DFT results

compound, space group, system, functional, remark, result
"TiO2(001) (anatase, hydroxylated, terminal OH at 4.7 nm⁻²)", -, "O atom (bonded to H and O, and to Ti of the surface) of intact adsorbed H2O2, coverage 0.78 × 10¹⁴ cm⁻²", HSE06 ΔSCF on r2SCAN+rVV10 geometries, "the real surface's full reconstruction is left out; less sure, as electrons probably drifted into a level that the hole pulls down", "O 1s binding energy (referenced to the vacuum level of the adsorbate-free surface, calibrated to one measured line) 540.38 eV; O 1s chemical shift referenced to the substrate's own O 1s line 4.63 eV"
one In adatom on Si(111):F (one F on each surface Si), -, -, r2SCAN+rVV10, may depend on the cell and k-mesh; an idealized termination, "shortest interatomic distance to F at the top of the lowest hopping barrier 2.42 Å; vertical distance above the clean surface's outermost atom at the saddle of the minimum-barrier hop 1.53 Å; abs(μ_spin) on the adatom (Hirshfeld, easiest-hop saddle) 0.00 μB"
HfZrO4, Pc, "C on O's site next to Y on Hf's site, polar orthorhombic phase, Hf and Zr in alternate (001) planes, charge 0, spin 1/2, on the O site with 2 Hf and 2 Zr at a mean 2.19 Å, about C1 symmetry, nucleus: O with 2 Zr at 1.99 to 2.15 Å and 1 Y at 2.25 Å, 2.62 Å from the atom with the most spin", r2SCAN on HSE06 geometries, this charge is never the stable one; in a test radical the isotropic part was over 25% off the all-electron value, "isotropic hyperfine interaction with the oxygen-17 nucleus -19.2 MHz; axial component of the ¹⁷O hyperfine tensor, (A∥ − A_iso)/2 -5.50 MHz"
Hf at the bcc Mo Σ3(110) twist grain boundary, -, Γ = 1/0.84 atoms/nm², RPBE, only its sign in r2SCAN was checked against measurements, "solute-induced change in the work of separation per solute atom in the Rice-Wang model, lowest-energy site on either fracture surface (negative = embrittling) -0.69 eV"
reaction Al(CH3CH(CH2)CH3)(EtCp)* → Al(EtCp)* + CH3CH(CH2)CH3* on Al-terminated Ni2Al3(10-11), -, -, harmonic transition-state theory on RPBE//rev-vdW-DF2, -, "log10(k_rev/s⁻¹) at 300 °C, per site at unit coverages -0.8"
"hydroxylated α-cristobalite SiO2(101) (single silanols, 4.9 OH/nm²)", -, "reaction O-AlMe(OiPr)* + H2 → O-AlH(OiPr)* + CH4 (co-reactant's ligand exchange; following O-H* + AlMe2(OiPr) → O-AlMe(OiPr)* + CH4; the grafted Al is bonded to one O and one OH of the surface), periodic cell with a 1.63 nm² cross section", HSE06-D3(BJ)//r2SCAN+rVV10, -, "lowest unoccupied eigenvalue of the final-state slab (E_vac = 0, any gas-phase product removed) -1.31 eV"
Hf0.5Zr0.5O2/SiO2 on Si(001), -, Zr atom (bonded to 6 O at 2.03 to 2.28 Å and 1 H at 2.05 Å; bonded to the added H; 5.0 Å into the amorphous Hf0.5Zr0.5O2 from the SiO2/Hf0.5Zr0.5O2 interface nearest the channel's upper face) at interstitial H (charge -1; 4.7 Å into the amorphous Hf0.5Zr0.5O2 from the SiO2/Hf0.5Zr0.5O2 interface nearest the channel's lower face) in a stack, r2SCAN ΔSCF on HSE06 geometries, "atoms' shifts narrowly missed their lab check; one small model of the interface; without the defect, a final state kept from drawing electrons into an empty level; a final state kept from drawing electrons into an empty level", Zr 3d BE shift vs. the same atom without the defect -0.36 eV
wet-chemical oxidation of the Si-H bond in SiH(OH)2-H with aqueous PAA (peracetic acid), -, "+3 explicit H₂O, c(etchant) = 1 mol/L, stepwise oxidation, alternative to the most favorable path found", r2SCAN-D4/SMD//B3LYP-D4, this method missed its lab check, Gibbs free energy barrier at 25 °C (largest rise from the reactants or any preceding minimum) 54.9 kJ/mol
"HfO2(001) (monoclinic, clean surface)", -, "surface O atom (bonded to H and 2 Hf; 0.2 Å above the adsorbate-free surface's top heavy atom) beside reacted HCOOH (split into CHO2 (on Hf) and H (on O)), coverage 0.95 × 10¹⁴ cm⁻²", HSE06 ΔSCF on r2SCAN+rVV10 geometries, "its lab check passed, but had no case like this; the surface is metastable, as it has a lower form; other products may be lower", "O 1s binding energy (referenced to the vacuum level of the adsorbate-free surface, calibrated to one measured line) 537.66 eV; O 1s chemical shift referenced to the substrate's own O 1s line 1.62 eV"
germanium monovacancy near the interface of SiO2 with the (001) face of germanium, -, "7.7 Å into the Ge from interface 1, at a site bonded to 4 Ge", HSE06 hybrid DFT, one site in one model; one charge is only metastable; not converged with the cell's size; this method missed its lab check, "(0/-1) charge transition level above the VBM of amorphous SiO2 3.37 eV; separation between the amorphous SiO2 conduction-band edge and the 0/-1 trap level, EC − Et 4.10 eV; Fermi energy relative to the Ge VBM at which charge states -3 and -4 are equally stable 0.95 eV; thermodynamic transition level (-3/-4), energy below the conduction band minimum of Ge -0.28 eV; (-3/-4) charge transition level above the VBM of amorphous SiO2 4.35 eV; separation between the amorphous SiO2 conduction-band edge and the -3/-4 trap level, EC − Et 3.12 eV"
reaction Rh(cod)(Cp)* → Rh(cyclo[CCHCHCHCH])(cod)* + H* on Rh(211) precovered with 7.9 NH per nm², -, "1.78 nm² cell, cod: 1,5-cyclooctadiene", RPBE//rev-vdW-DF2, "the reactant is unbound in this method, so this means little", reaction barrier measured from the adsorbed reactant 1.13 eV
the reaction cyclo[C(CH3)CH(O)CHCHCH]* + O* → cyclo[C(CH3)CH(O)CHCCH]* + OH* on Ir(100), -, -, harmonic transition-state theory on rev-vdW-DF2, "this method missed its lab check on barriers; the barrier may be too low, as DFT didn't follow the whole path", "log10(kf/s⁻¹) at 200 °C, per site at unit coverages 0.7; log10(kf/s⁻¹) at 300 °C, per site at unit coverages 2.8; log10(kf/s⁻¹) at 400 °C, per site at unit coverages 4.3; log10(k_rev/s⁻¹) at 300 °C, per site at unit coverages 4.4"
amorphous Si3N4 with 4.3 NH2 and 4.3 NH per nm², -, "etch step (*N)2Si(OH)2 + H2O(g) → (*N)Si(OH)3 + *NH (H2O breaking the Si-N back bond; once the site has reacted with 1 H2O), at the Si that starts bonded to O at 1.65, O at 1.66, N at 1.74 and N at 1.74 Å, whose 1.74 Å bond breaks, 1.16 nm² cell", HSE06-D3(BJ)//r2SCAN+rVV10, "r2SCAN+rVV10 missed its lab check on barriers; its edge-sharing tetrahedra may be unusually reactive; one patch of a glass that a learned potential made; one site of one small amorphous model; the surface is metastable, as it has a lower form", activation barrier relative to the adsorbed reactants 1.57 eV; ΔETS vs. isolated reactants 0.86 eV; Ea (reverse) 1.35 eV
MgBr2 stacked parallel on HfSe2 at the halfway registry between AbC AbC and AbC BcA, -, "bottom-up stacking notation, uppercase anions, strained into a commensurate 1×1 cell", r2SCAN+rVV10, not checked against measurements, "stacking energy relative to AbC AbC 15.64 meV per unit cell; interlayer spacing d (between the facing atomic planes) 3.366 Å; out-of-plane potential difference (top minus bottom, in vacuum) 91.6 mV"
hydroxylated m-ZrO2(-111) slab carrying 4.5 bridging OH groups per square nanometre, -, "reaction O-H* + Zr(NEt2)4 → O-Zr(NEt2)3* + HNEt2 (first ligand exchange), periodic cell with a 1.33 nm² cross section", HSE06-D3(BJ)//r2SCAN+rVV10, not checked against measurements; includes a rearrangement after desorption, desorption energy of the gaseous byproduct -0.17 eV
CuAu-type InGaAs2, -, "substitutional Be impurity at the Ga site complexed with an As monovacancy, In and Ga in alternate (001) planes (the real alloy is mostly random), charge 0, atom: Be with 3 As at 2.21 to 2.23 Å, part of the defect", r2SCAN ΔSCF, "such values missed their lab check, which had only other elements; one k-point can split like atoms by about 0.3 eV", ΔEB(Be 1s) relative to Be_Ga (q = -1) 0.54 eV